When Hf–N bond breaking by OH⁻(aq) in the Hf(OH)₃-NHHf(OH)₃ cluster model of an oxidized Hf nitride surface (hydrolysis reaction, 3 additional explicit waters, etchant concentration 1 mol/L) is calculated with r2SCAN-D4/SMD//B3LYP-D4 (remark: this method missed its lab check; the metal has fewer neighbors than in many solids, so may react far more easily than its film; the metal may hold too few waters; ωB97M-V's barriers on metals are below measured ones; forms with a further bridge, which can be much lower, were left out), the Gibbs energy barrier at 25 °C (largest rise from the reactants or any minimum reached first) is 51.7 kJ/mol and the log10 of the Eyring rate per bond in s⁻¹ (25 °C, 1 mol/L of etchant) is 3.7. We ran rev-vdW-DF2 on the reaction Al(CH3CH(CH2)CH3)(iPr-amd)* → Al(iPr-amd)* + CH3CH(CH2)CH3* on Al/Cu-terminated θ-CuAl2(101) (iPr-amd: N,N'-diisopropylacetamidinate) and found that its Al-C distance in the transition state (breaking bond) is 2.56 Å, its magnitude of the transition state's imaginary frequency (rigid slab) is 116 cm-1, its net Bader charge on the adsorbate in the transition state is 0.31 e and its zero-point correction to the forward barrier is -0.02 eV. When the TS for the homogeneous vapor-phase exchange of ligands that converts WBr₅ and SiH₂I₂ into WBr₄I and SiH₂BrI (reaction path with spin multiplicity 2) is calculated with ωB97X-D3(BJ), the Si-Br distance (forming bond) is 2.45 Å and the Si-Br Mayer bond order (forming bond) is 0.73. We ran r2SCAN+rVV10 on Sr₅Ti₄O₁₃ in the Ruddlesden-Popper structure ((001) film at 0% biaxial strain, space group Ccce, the ideal Ruddlesden-Popper cell's axes a ≤ b) (remark: this method missed its lab check; functionals disagree on whether it's polar; r2SCAN+rVV10 missed a lab check of how strain shifts anatase's soft mode) and found that its soft-mode share of the ionic permittivity along a is 0.73, its soft-mode share of the ionic permittivity along b is 0.73 and its soft-mode share of the ionic permittivity along c is 0.29. When Br-doped 2H-MoTe₂ (P63/mmc) with 2.08% of Te sites substituted (5.4×10²⁰ cm⁻³) (bulk layered crystal, periodic neutral dopants, undoped r2SCAN+rVV10 lattice, site symmetry m, no SOC) is calculated with LAK on r2SCAN+rVV10 geometries (remark: not checked against measurements; another form is close in energy, and other methods may prefer it), the dopant scattering potential for electrons (rms matrix element times cell volume, between states 0.59 Å⁻¹ apart and 0.02 eV from the band edge) is 39 eV Å³. We ran harmonic transition-state theory on rev-vdW-DF2 on the reaction Zr(MeCp)2* → Zr(cyclo[C(CH2)CHCHCHCH])(MeCp)* + H* on Si-terminated ZrSi2(021) (axes c < a < b) (remark: this method missed its lab check on barriers) and found that its log10 of the forward rate constant in s⁻¹ (200 °C) is 0.8, its log10 of the forward rate constant in s⁻¹ (300 °C) is 2.7, its log10 of the forward rate constant in s⁻¹ (400 °C) is 4.1 and its log10 of the backward rate constant in s⁻¹ (300 °C, per site at unit coverages) is 0.2. We ran PBEsol on HSE06 geometries on a Be atom occupying an Al lattice site paired with a B atom occupying an Al lattice site in 2H-aluminum nitride (charge 0, spin 1/2, about C1 symmetry, nucleus: Al with 4 N at 1.88 to 1.93 Å, 4.3 Å from the atom with the most spin) (remark: the isotropic part lacks core polarization) and found that its isotropic ²⁷Al hyperfine coupling a is 12.3 MHz and its axial ²⁷Al hyperfine coupling b (A∥ = a + 2b) is 3.42 MHz. When the aqueous conversion of [Cd(HSO4)(H2O)5]⁺ (octahedral, singlet, ligand bound by 1 sulfuryl O, protonated at sulfuryl O) to [Cd(HSO4)(H2O)6]⁺ (capped octahedral, singlet, ligand bound by 1 sulfuryl O, protonated at sulfuryl O) (balanced by liquid water; ligand, in any protonation state: sulfate) is calculated with LC-ωPBE-D3(BJ)/SMD//B3LYP-D4 with no outer waters (remark: not checked against measurements), the standard Gibbs energy change at 25 °C is 13.9 kJ/mol. We ran r2SCAN-D4//ωB97X-D3(BJ) on the gas-phase ion-pair formation e⁻ + MnCp(CO)(N2) → Mn(CO)(N2)⁺ + Cp⁻ + e⁻ (remark: not checked against measurements; a ground state's spin is unsure) and found that its thermochemical threshold energy at 0 K is 8.65 eV. When a surface O atom (bonded to Zn, and to W of the adsorbate; 2.0 Å above the adsorbate-free surface's top heavy atom) beside the adsorbed product of the step WF5* → WF4* + F* (earlier: WF6 dissociates at its bond to F) on bare wurtzite ZnO(10-10) (coverage 0.75 per nm²) is calculated with r2SCAN ΔSCF on r2SCAN+rVV10 geometries (remark: its lab check passed, but had no case like this; the product may have lower forms; less sure, as electrons probably drifted into a level that the hole pulls down), the core-level O 1s binding energy (from the vacuum level of the adsorbate-free surface, calibrated to one measured line) is 536.87 eV, the core-level O 1s binding-energy shift (relative to the substrate's own line) is 1.40 eV and the final-state (screening) part of the O 1s shift (relative to the substrate's own line) is 0.26 eV. We ran harmonic transition-state theory on r2SCAN+rVV10//rev-vdW-DF2 on the dissociation of adsorbed Al(CH₃)₂Cl into adsorbed Al(CH₃)₂ and Cl on Rh(100) (remark: the same calculation in rev-vdW-DF2 missed its lab check on barriers; it probably has a faster way to split) and found that its log10 of the forward rate constant in s⁻¹ (200 °C) is 10.6, its log10 of the forward rate constant in s⁻¹ (300 °C) is 11.0, its log10 of the forward rate constant in s⁻¹ (400 °C) is 11.3, its log10 of the backward rate constant in s⁻¹ (300 °C, per site at unit coverages) is 7.7 and its log10 of the reaction probability per collision from the gas (300 °C) is 0.0. We ran r2SCAN+rVV10 on ferroelectric t-PbZr₀.₅Ti₀.₅O₃(001) (P4mm) between (001)-oriented silver plates with no voltage across them (16 cation planes thick, ending in (Zr,Ti)O2 below and PbO above, ordered alloy, fcc Ag strained to fit the film, single domain, polarized toward the top interface, at the interface that the polarization points toward) (remark: not checked against measurements) and found that its distance from the film's outermost cations to the electrode's first plane is 2.44 Å, its buckling of the electrode's first plane is 0.00 Å, its Bader charge of the nearer half of the electrode is -0.87 e/nm², its mean Bader charge of the film's outermost O is -1.20 e and its greatest height of the film's O beyond its outermost cations is -0.33 Å. We ran r2SCAN on substitutional Cl on the O site in amorphous In-Zn-O (In:Zn = 1:5) (charge +1, as a chloride ion, with Cl bonded to In at 2.58 Å, In at 2.64 Å, In at 2.73 Å) (remark: a learned potential made the glass) and found that its highest harmonic wavenumber of the defect's atoms, with the host held is 220 cm-1 and its Bader charge of that Cl is -0.66 e. We ran HSE06 on a Hg atom occupying an Al lattice site in alpha-aluminium oxide (charge 0, spin 1/2, about C1 symmetry, nucleus: O with 3 Al at 1.83 to 1.96 Å and 1 Hg at 2.28 Å, 2.69 Å from the atom with the most spin) and found that its net p spin on the atom (in its PAW sphere) is 0.073 electrons. We ran HSE06 on a silicon vacancy (V_Si) in the vicinity of the Si(001)-Si₄O₅N₂ interface (Si side of interface 1, 2.1 Å in, site bound to 4 Si) (remark: one site in one model; one charge is only metastable; this method missed its lab check) and found that its transition level above valence band of amorphous Si4O5N2 (-1/-2) is 3.95 eV and its transition level below conduction band of amorphous Si4O5N2 (-1/-2) is 2.06 eV. We ran r2SCAN ΔSCF on a Cu atom occupying a Si lattice site in zinc-blende Si₀.₅Ge₀.₅ (space group #216) (an ordered alloy, charge -1, atom: Si with 4 Ge at 2.37 to 2.41 Å, 3.9 Å from the defect) (remark: such values missed their lab check; the ground state's spin is unsure; one k-point can split like atoms by about 0.3 eV; the frozen core may make Si's shifts 10 to 20% too large) and found that its core-level Si 2p binding-energy shift (relative to the perfect crystal) is -0.45 eV, its initial-state part of the Si 2p shift (relative to the perfect crystal) is -0.44 eV and its final-state (screening) part of the Si 2p shift (relative to the perfect crystal) is -0.01 eV.